Task: estimate the rev-vdW-DF2 result for an ordered monolayer of the amine C4H11N (R-NH2 → RNH2*, R = butyl) on bare (111)-oriented aluminum surface (4.15 molecules per nm², 2 per cell) (remark: not checked against measurements).
Answer: work function of the surface without the monolayer 4.23 eV